KTlBr4(001) (I4_1/a) was studied in r²SCAN+rVV10, where its ionization potential equals 7.28 eV.